At the rev-vdW-DF2//r2SCAN+rVV10 level, the etch step (*O)2SiF2 + F(g) → (*O)SiF3 + *O• (F• breaking the Si-O back bond, from the Si side) on (0001) surface of α-quartz SiO2 with 9.7 F per nm² (in-plane supercell area: 1.44 nm2) (remark: not checked against measurements) shows an E_ads of the reactant prior to reaction (more negative = stronger binding) of -0.47 eV, a ΔE_rxn (separated reactants → product) of -0.82 eV and a ΔE (separated reactants → product, best site) of -1.04 eV.
According to DFT-HSE06, the V_O–Sn_In complex in bixbyite In2O3 (Ia-3) (at the In site with 6 O neighbors (average distance 2.19 Å), spin moment 0 μB in the +3 charge state and 1 μB in the +2 charge state) (remark: one charge is never the lowest (negative U); the pair isn't bound at some charges; from an extrapolated curve; such values missed their lab check) has a reorganisation energy λ for q = +2, starting at the q = +3 equilibrium geometry of 0.47 eV and a dimensionless Huang–Rhys coupling constant S for the defect relaxing in charge state +2 from its charge +3 geometry of 17.
At the optB88-vdW on rev-vdW-DF2 geometries level, an ordered monolayer of C6H6O (R-OH → RO* + ½ H2, R = phenyl) on clean TiN(100) (Γ = 4.48 molecules nm⁻², 2/cell) (remark: this kind of calculation missed its lab check; such changes were mostly too negative; noisy by about 0.05 eV) shows a work function change upon coating of 0.80 eV.
At the DFT-r2SCAN level, the H_i–Al_Zr complex in hafnium zirconium oxide (HfZrO4) (Pc) (net spin moment: 0 μB for charge 0, 1 μB for charge -1) (remark: one charge is never the lowest (negative U); one charge would lose its carrier to a band; this method missed its lab check) shows a (0/-1) level relative to the valence band maximum of 4.53 eV and a (0/-1) level's depth below the conduction band minimum of -0.06 eV.
According to DFT-HSE06, one H₂O impurity, intact or dissociated to a hydroxyl pair, in a-Ga-Zn-O (Ga:Zn = 1:2) (sites beside voids, averaged) (remark: a learned potential made the glass; not checked against measurements, and a related check on crystals missed) has a reaction energy for dissociation of the molecule into two hydroxyls of -0.43 eV.
According to r2SCAN with half a core hole, an O atom (neighbours Ga at 1.80 Å (which has 4 O), Ga at 1.85 Å (4 O), Ga at 1.93 Å (5 O)) in amorphous In-Ga-Zn oxide (In:Ga:Zn = 1:4:1) (defect-free, quenched sample 7, 1 eV broadening, energy scale calibrated to ZnO's measured peak) (remark: not checked against measurements; a learned potential made the glass) has an O K-edge absorption cross section at the 1st of 3 peaks of 1.45 Mb, an absolute height of the 2nd of 3 peaks in the oxygen K-edge absorption spectrum of 0.87 Mb and an absolute height of the 3rd of 3 oxygen K-edge absorption peaks of 0.67 Mb.
According to PBE0-D3(BJ)//ωB97X-D3(BJ), the gas-phase abstraction Sc(acac)3 + CH3 → Sc(CH3C(O)CHC(CH2)O)(acac)2 + CH4 (acac: acetylacetonate) (remark: the same calculation in ωB97M-V missed its lab check on transition metals' reaction enthalpies) has an enthalpy change from reactants to products at 298 K of -47.4 kJ mol⁻¹.
At the harmonic transition-state theory on optB88-vdW//rev-vdW-DF2 level, the reaction AlH(CH3)2* → Al(CH3)2* + H* on Al-terminated Al3Ta(110) precovered with 3.6 N(CH3)2 per nm² (1.4 nm² cell) (remark: the same calculation in rev-vdW-DF2 missed its lab check on clean surfaces' barriers; the layer rearranges into a higher form than its reference, and a lower one may exist) shows a log₁₀(k_−1/s⁻¹), reverse step, per site with θ = 1 for each reacting adsorbate, T = 300 °C of 6.8.
According to r2SCAN+rVV10, a C atom (in a molecule with no bond to the surface; bonded to 3 C) of intact adsorbed benzaldehyde on OH/H-terminated Si(100)-(2×1) (one of each per dimer, all OH on the same side of the dimer row) (0.85 nm⁻² coverage) (remark: the surface is metastable, as it has a lower form; at best metastable, as a reacted form is lower) has a shortest C–C bond length of 1.40 Å, an upper end of the C–C bond-length range of 1.45 Å and a z coordinate relative to the highest non-hydrogen atom of the slab without adsorbate of 2.0 Å.
At the DFT-r2SCAN level, Be_i in zinc-blende SZn (most stable configuration on the diffusion path) (remark: not checked against measurements) shows a diagonal component of the isotropic elastic dipole tensor, P11 = P22 = P33 (charge state +2, EF at VBM, positive for lattice expansion) of 8.8 eV.
According to DFT-r2SCAN, C on O's site next to Sc on Hf's site in monoclinic HfO2 (P21/c) (charge +3, on the O site with 3 Hf at 2.04 to 2.14 Å) (remark: such values missed their lab check, which had only other elements) has a hafnium 4f initial-state core-level shift (CLS) in binding energy with respect to the pristine crystal, for the one atom with the lower value among 2 inequivalent types 3.0 Å from the center of the defect of 0.47 eV, an initial-state Hf 4f core-level binding energy shift relative to the pristine crystal for an atom 3.0 Å from the defect center (higher value of 2 inequivalent site types at that distance) of 0.68 eV, an initial-state Hf 4f core-level binding energy shift relative to the pristine crystal for an atom 3.3 Å from the defect center of 1.07 eV and an initial-state Hf 4f core-level binding energy shift relative to the pristine crystal for an atom 4.1 Å from the defect center of 0.88 eV.
At the DFT-r2SCAN level, Re_Cd in sphalerite-type CdTe (net spin moment: 4 μB for charge +1, 5 μB for charge 0, metastable defect configuration for charge +1) (remark: such energies were too low in their lab check) shows a classical (Franck-Condon) emission energy for radiative electron capture at charge +1 of 0.35 eV, a vertical photoionisation energy for electron release from charge state 0 of 0.89 eV, a vertical photoluminescence energy for hole capture at charge 0 of 0.28 eV and a vertical photoionisation energy for hole release from charge state +1 of 0.82 eV.